Computed values

Formula, Space group, System, Functional, Remark, Result
VFePtPd intermetallic, I-4m2, "neutral Pt vacancy, 32-atom cell", BEEF-vdW, doubtful, density of states within about 0.4 eV of the Fermi level 0.964 states/eV per atom; spin polarisation near the Fermi level -59.95 %; net spin moment of the cell 9.701 μB; largest spin moment on one atom 2.769 μB
hafnium tin sulfide Hf3SnS8, P2/m, "two-dimensional structure, 1 layer", HSE06+BSE, -, binding energy of the lowest direct exciton 0.796 eV; energy of the lowest bright exciton 1.755 eV
gadolinium vanadium oxide GdVO4, -, "(100) slab, about 7 Å thick, with Se for the outermost O", DFT (PBEsol), -, computed band gap 0.91 eV
ordered Sn0.1875Ge0.6875Si0.125, P3m1, "neutral Ge vacancy (site 6 of 11), 48-atom cell, from the pure elements", DFT (r2SCAN), -, formation energy 1.82 eV
barium arsenide BaAs2, Pc, "P-on-As substitution (site 4 of 6), 1 in 24", BEEF-vdW, doubtful: it includes the strain energy of another functional's geometry, substitution energy 0.02 eV
ZrNb5Ir2 intermetallic, P-4m2, -, AM05, doubtful: it includes the strain energy of another functional's geometry, formation energy -0.42 eV per atom
CGe3Si4, P3m1, "(11-20) face, 9.2 Å film", vdW-DF2, -, electron affinity 4.72 eV
Pt7ZnCu intermetallic, P312, -, SOGGA11, -, formation energy -0.21 eV per atom
PdPt3Ni6, Pm, -, hybrid DFT (HSE06), -, density of states within about 0.4 eV of the Fermi level 0.310 states/eV per atom; spin polarisation near the Fermi level -29.27 %; largest spin moment on one atom 1.292 μB
mercury bismuth arsenide HgBiAs, P3m1, "(11-20) face, 4.1 Å film", r2SCAN+SOC, -, electron affinity 4.13 eV
titanium carbide Ti2C, I41/amd, "vanadium-on-Ti substitution, 1 in 16", BEEF-vdW, -, density of states within about 0.4 eV of the Fermi level 0.608 states/eV per atom
SrIrCuZn intermetallic, R3m, "(11-20) face, 10.7 Å film", r2SCAN+SOC, -, work function 3.48 eV
Au7Ag5, C2/m, "(010) surface, 8.6 Å film", DFT (r2SCAN), -, work function 4.72 eV
hafnium tantalum niobium nitride Hf3Ta2NbN6, P3m1, "C-on-N substitution (site 4 of 6), 1 in 24", DFT (r2SCAN), -, lattice constant a 3.047 Å; lattice constant c 16.57 Å; mean distance from the doped site to its 6 nearest neighbours 2.229 Å; change in volume per atom 0.231 %
ordered LaPd2Sb1.5As0.5, P-4m2, "neutral Pd vacancy (site 2 of 3), 30-atom cell, from the pure elements", r2SCAN+SOC, doubtful: it includes the strain energy of another functional's geometry, formation energy 1.09 eV
gadolinium cobalt silicide GdCoSi3, I4mm, "(100) face, 4.0 Å film", hybrid DFT (HSE06), doubtful: it includes the strain energy of another functional's geometry, surface energy 1.33 J/m²
lanthanum lutetium oxide LaLuO3, P3m1, -, DFT (r2SCAN), -, formation energy -3.74 eV per atom
ordered InTe0.4Se0.2S0.4, R-3m, "(11-20) face, 8.3 Å film", r2SCAN+SOC, doubtful: it includes the strain energy of another functional's geometry, surface energy 0.21 J/m²
strontium copper manganese telluride SrCuMnTe3, P21/m, -, optPBE-vdW, doubtful: it includes the strain energy of another functional's geometry, formation energy -0.62 eV per atom
ScPtNiGa intermetallic, P63mc, "(10-10) face, 14.4 Å film", DFT (r2SCAN), -, computed band gap 0.00 eV
Ru5NiPt2 intermetallic, C2/m, -, SOGGA11, -, density of states within about 0.4 eV of the Fermi level 1.244 states/eV per atom
lanthanum lutetium scandium oxide La4LuScO9, Cm, "N-on-O substitution (site 1 of 9), 1 in 18", HSE12s, -, computed widest gap near the Fermi level 2.817 eV; computed gap between filled and empty levels 2.817 eV; net spin moment of the cell 1 μB; largest spin moment on one atom 0.805 μB
Y3Pd2Ga intermetallic, P4/mmm, -, DFT (PBEsol), -, density of states within about 0.4 eV of the Fermi level 0.607 states/eV per atom
NiAu4 intermetallic, I4/m, "(110) face, 8.9 Å film", DFT (PBEsol), -, work function 5.20 eV